DFT results

crystal	symmetry	case	theory	remark	result
Cu₂GaBS₄	Ama2	-	HSEsol	-	calculated E_gap 0.93 eV
Pd₂B	Pnnm	point defect P(B), on 1 of 8 sublattice sites	r²SCAN	-	energy of substitution -0.10 eV
Zr3Fe2Au	P4/mmm	(101) surface, 8.9 Å film	HSE06	doubtful: it includes the strain energy of another functional's geometry	surface formation energy 2.17 J/m^2
AgAlO2	P63/mmc	Mo substituting for Ag, 1 in 8	HSE06	doubtful: two programs disagree under PBEsol	maximum spin magnetic moment on a single atom 2.558 μ_B
Ga7P6Sb	R3m	-	HSE06	-	calculated widest band gap in the vicinity of the Fermi level 0.635 eV; calculated energy gap between occupied and unoccupied states 0.635 eV
vanadium(III) chloride (VCl₃)	C2/m	-	r2SCAN+D3(BJ)	-	maximum spin magnetic moment on a single atom 1.814 μ_B
Ca₂CoCuO₄	Cmmm	-	HSE06	doubtful	net magnetization 0.25 μ_B/atom
Sc₄PtAu₂Zn (11-20)	R-3m	t_film = 4.7 Å	PBEsol	-	surface formation energy 1.30 J/m^2